An In atom (neighbours O at 2.11, 2.15, 2.16, 2.19, 2.27 and 2.35 Å; nearest metal In at 3.14 Å; 4.57 Å from the defect) at an O vacancy holding one H (charge 0; as H on metal; the missing O was bonded to 2 In and 2 Zn; nearest metals Zn at 1.8 Å, Zn at 2.0 Å, Ga at 3.3 Å, In at 3.3 Å and In at 3.4 Å) in InGaZnO₄ (amorphous, low density, 5.24 g/cm³) was studied in LAK on r2SCAN geometries (remark: a learned potential made the glass; it may ionize in a larger cell; this form is never the stable one in HSE06), where its net s spin on the atom (in its PAW sphere) equals 0.004 electrons, its net p spin on the atom (in its PAW sphere) equals 0.000 electrons and its net d spin on the atom (in its PAW sphere) equals 0.000 electrons.